Simulation summary

crystal, case, functional, remark, d(W–H) [Å], W-W bond length (min) [Å], maximum bond distance r_max(W–W) [Å], W–C bond length to the adsorbate [Å]
bare (110)-oriented tungsten surface, "surface W atom (bonded to H and 10 W, and to C of the adsorbate; level with the adsorbate-free surface's top heavy atom) beside reacted SiMe3(NHSiMe3) (split into C5H16NSi2 (on W) and CH3 (on W)), at a coverage of 0.88/nm²", r²SCAN+rVV10, other products may be lower, 2.13, 2.67, 3.16, 2.33